Calculated properties

Q: What does HSE06 on r²SCAN geometries give for a Zn atom (bonded to 5 O; 3.96 Å from the defect) at interstitial H (charge -1; as H on metal; nearest metals Zn at 1.6 Å, Zn at 1.7 Å, In at 3.3 Å, Zn at 3.5 Å and In at 3.6 Å) in indium zinc oxide (amorphous, 1 In per 1 Zn) (remark: such values missed their lab check; a learned potential made the glass; usually not the lowest form at this charge; the sign means little, as η is near 1)?
A: The C_Q(⁶⁷Zn) is -19.0 MHz.